{"compound": "Ba6CaMg(100) surface", "space_group": "I4/mmm, #139", "system": "12.7 Å thin film", "method": "DFT (r2SCAN)", "WF [eV]": 2.4}
{"compound": "As2Ge2KNa(11-20) surface", "space_group": "P3m1, #156", "system": "7.6 Å thin film", "method": "HSE03", "ionization potential [eV]": 3.3}
{"compound": "CdHK2Sb(010) surface", "space_group": "P2_1/m, #11", "system": "4.8 Å thin film", "method": "DFT (r2SCAN)", "E_vac − E_CBM [eV]": 1.3}
{"compound": "HfTi3Ga2", "space_group": "Pmc21", "system": "(010) surface, 8.3 Å film", "method": "DFT (r2SCAN)", "N(E) within ~0.2 eV of EF [states/eV per atom]": 1.442}
{"compound": "hexagonal antiperovskite Ba3NNa", "method": "DFT (r2SCAN)", "remark": "doubtful", "E_form [eV atom⁻¹]": -0.4}
{"compound": "NbNi2", "space_group": "I4/mmm", "system": "(001) surface, 3.9 Å film", "method": "DFT-PBEsol", "N(E) within ~0.2 eV of EF [states/eV per atom]": 1.542}
{"compound": "In6NP4As", "space_group": "P3m1", "method": "DFT (r2SCAN)", "lattice constant a [Å]": 4.097, "cell length c [Å]": 20.15}
{"compound": "Au2Cu3", "space_group": "R-3m, #166", "method": "EAM (force field)", "B0 [GPa]": 131}